First-principles data

With r²SCAN+rVV10, we obtain for Ti_4 cluster on the clean GaN(10-10) surface (most stable isomer lying flat on the surface) (remark: the flat form isn't level) a min. d(Ti–Ti), intracluster of 2.63 Å, a minimum distance to surface N atoms of 1.83 Å, a Σq_Bader over the cluster atoms of 3.45 e, a net spin magnetisation of the cluster by Hirshfeld partitioning of 1.9 Bohr magnetons and a cluster–substrate binding energy excluding the relaxation of the detached cluster (positive = bound) of 13.43 eV.